- OH-terminated α-quartz SiO2(0001) (geminal silanols, 9.7 OH/nm²), etch step (*O)2SiF2 + CF4(g) → (*O)SiF3 + *OCF3 (CF4 breaking the Si-O back bond), simulation box with 1.44 nm² in-plane area: rev-vdW-DF2//r²SCAN+rVV10 (remark: not checked against measurements) pre-reaction adsorption energy (negative = favorable) -0.14 eV, E(product) − E(separated reactants) 1.99 eV, product energy relative to the separated reactants at the best site found 1.31 eV
- (2×1) Si(100) with one fluorine atom chemisorbed on each atom of the surface dimers, etch step (*Si)2(*SiF)SiF + NH3(g) → (*Si)2(*SiF)Si(NH2) + HF(g) (NH3 replacing F), simulation box with 1.18 nm² in-plane area: rev-vdW-DF2//r²SCAN+rVV10 (remark: not checked against measurements) pre-reaction adsorption energy (negative = favorable) -0.54 eV, energy of the separated products relative to the separated reactants 0.49 eV, reaction energy from separated reactants to adsorbed products -0.05 eV, desorption energy E_des of the volatile product 0.54 eV